MnPtNi2 (Pmmm); MACE-MPA-0 (machine-learned potential); lowest optical phonon at the zone centre (negative if imaginary): 106.1 cm⁻¹
RuNiSi2 (P21), +2% biaxial strain in the (001) plane; PBEsol; lattice constant a: 4.650 Å; lattice constant b: 4.695 Å; lattice constant c: 4.482 Å; density: 7.330 g/cm³; mean distance to the nearest neighbour: 2.366 Å; shortest distance from Ni to its first shell of neighbours: 2.332 Å
Mg5ZnSe6 (P4/mmm); PBEsol; formation energy: -1.11 eV/atom
MoRu$_2$Ni (P$\bar{6}$m2); PBE; resistivity times mean free path, ρλ (in the basal plane): 5.557 10⁻¹⁶ Ω m²; resistivity times mean free path, ρλ (along c): 6.849 10⁻¹⁶ Ω m²
Fe$_2$Co$_2$PdNi$_3$ (Pmm2), +1% biaxial strain in the (001) plane; MACE-MPA-0 (machine-learned potential); energy relative to the unstrained cell: 1.732 meV/atom; mean in-plane stress, positive in tension: 2.251 GPa
CuPbF$_6$ (P$\bar{1}$), +1.5% shear strain between [001] and [100]; r2SCAN; net magnetic moment: 0.12 μB/atom
Ga3Al2P5 (Cm), -1% uniaxial strain along [100]; LDA; lattice constant a: 12.57 Å; lattice constant b: 3.835 Å; lattice constant c: 9.372 Å; density: 3.516 g/cm³; mean distance to the nearest neighbour: 2.333 Å; shortest distance from P to its first shell of neighbours: 2.328 Å
fluorite magnesium fluoride; HSE06; calculated smallest direct gap: 9.035 eV; vs observed: MgF2 (P42/mnm): optical gap 11.8 eV (single crystal)
Nb$_3$C$_2$ (P6$_3$/mmc); PET-MAD-S 1.6 (machine-learned potential); volume: 13.5 Å³/atom
VNiF (R3m), -0.75% biaxial strain in the (0001) plane; PBE; density of states within about 0.2 eV of the Fermi level: 0.962 states/eV per atom; mean Fermi velocity: 2.620 10⁵ m/s; energy relative to the unstrained cell: 1.357 meV/atom; mean in-plane stress, positive in tension: -2.325 GPa
ordered HgSe$_{0.5}$Te$_{0.5}$ (R$\bar{3}$m); r2SCAN (remark: doubtful: it includes the strain energy of another functional's geometry); formation energy: -0.05 eV/atom
wurtzite zinc sulphide, -3% uniaxial strain along [11-20]; HSE06@PBE; calculated band gap: 3.35 eV; vs observed: unstrained ZnS (2H, P63mc): band gap 3.91 eV (2 K, gap at Gamma)
Mg2PdZn (P4/mmm), -1% uniaxial strain along [110]; PET-OMat-S (machine-learned potential) (remark: without LO-TO splitting); highest zone-center phonon frequency: 272 cm-1
ordered Hf$_{0.5}$Zr$_{0.25}$Ti$_{0.25}$O$_2$ (Pm), -1.6% biaxial strain in the (001) plane; PBEsol; longest distance from O to its first shell of neighbours: 2.425 Å; strain normal to the (001) plane: 1.400 %
Cd3SeTe2 (Cm), +0.5% uniaxial strain along [001]; PBE; calculated smallest direct gap: 0.617 eV
Hf$_2$ZrNbO$_8$ (Pmm2), +1% uniaxial strain along [100]; PET-OMAD-S (machine-learned potential); volume: 10.8 Å³/atom